Calculated properties

Hg2AgTlCl8 [P-1]
functional: HSE06 hybrid DFT
calculated band gap: 1.86 eV

CuCeBaSeS2 [Cmcm]
functional: r2SCAN+rVV10
calculated band gap: 0.40 eV

BiNaSi2O6 [C2/c]
functional: HSE06 hybrid DFT
calculated band gap: 5.11 eV

Li2Ba3TaO6 [P-3m1]
functional: r2SCAN meta-GGA
calculated band gap: 0.00 eV

Sr4Ca [R-3m]
functional: r2SCAN meta-GGA
calculated band gap: 0.00 eV

Y2TmTl3Te6 [C2/m]
functional: r2SCAN+rVV10
remark: 4f levels left out
calculated band gap: 0.77 eV

FePrSi [P4/nmm]
functional: r2SCAN meta-GGA
remark: 4f levels left out
calculated band gap: 0.00 eV

AuAgLa [P-6m2]
functional: r2SCAN meta-GGA
calculated band gap: 0.00 eV

Th2CeBa3N6 [C2/m]
functional: HSE06 hybrid DFT
calculated band gap: 1.04 eV

yttrium orthoaluminate (YAlO3) [Pmc21]
functional: HSE06 hybrid DFT
calculated band gap: 6.08 eV

RuMnVSi [F-43m]
functional: HSE06 hybrid DFT
calculated band gap: 0.29 eV

Cu6TiNbSe8 [P-42m]
functional: HSE06 hybrid DFT
calculated band gap: 0.00 eV

Nb2La5O12 [C2/m]
functional: HSE06 hybrid DFT
calculated band gap: 1.85 eV

Cu2LiNaCl4 [I-42m]
functional: HSE06 hybrid DFT
calculated band gap: 3.51 eV

ZnPd5Si [P4/mmm]
functional: r2SCAN meta-GGA
calculated band gap: 0.00 eV

WMn3O6 [R3]
functional: HSE06 hybrid DFT
calculated band gap: 3.05 eV

scandium oxide (Sc2O3) [R-3]
functional: HSE06 hybrid DFT
calculated band gap: 5.91 eV
experimental value: Sc2O3 (Ia-3): band gap 6.0 eV (approximate)

manganese(IV) sulfate (Mn(SO4)2) [R3]
functional: HSE06 hybrid DFT
calculated band gap: 1.82 eV

FeTlCs2F6 [Fm-3m]
functional: HSE06 hybrid DFT
calculated band gap: 3.94 eV

CdCr4Se8 [F-43m]
functional: r2SCAN meta-GGA
calculated band gap: 0.00 eV

C6H4CuN2O10 [C2/c]
functional: r2SCAN+rVV10
calculated band gap: 1.13 eV

AlHgLi2F8 [Cmmm]
functional: HSE06 hybrid DFT
calculated band gap: 1.87 eV

Pb3I4Br2 [R-3m]
functional: HSE06 hybrid DFT
calculated band gap: 2.90 eV

Cu2TlICl2 [P21/m]
functional: HSE06 hybrid DFT
calculated band gap: 3.31 eV

NbTeSe2 [P2/m]
functional: HSE06 hybrid DFT
calculated band gap: 0.00 eV

Rb2Cr2US6 [C2/m]
functional: HSE06 hybrid DFT
calculated band gap: 1.87 eV

Ta7DyO19 [P-6c2]
functional: HSE06 hybrid DFT
remark: 4f levels left out
calculated band gap: 4.84 eV

YCaS2 [P63/mmc]
functional: HSE06 hybrid DFT
calculated band gap: 0.00 eV

ordered K0.6Na0.4I [Immm]
functional: HSE06 hybrid DFT
calculated band gap: 4.80 eV

C10H16ClCuN4S2 [C2/c]
functional: HSE06 hybrid DFT
calculated band gap: 4.27 eV

SrLaPd10 [Pmmm]
functional: r2SCAN meta-GGA
calculated band gap: 0.00 eV

Ni2O7S [Pmn21]
functional: HSE06 hybrid DFT
calculated band gap: 4.05 eV